DFT results

According to PET-OMat-S (machine-learned potential), intermetallic MoPdNi₄ in F-43m has a Hill-averaged shear modulus GH of 104.9 GPa, a Hill-averaged Young's modulus of 270.9 GPa, an elastic stiffness c11 of 333.9 GPa, an elastic stiffness c12 of 157.1 GPa, an elastic stiffness c44 of 117.6 GPa and a Poisson's ratio (Hill) of 0.291.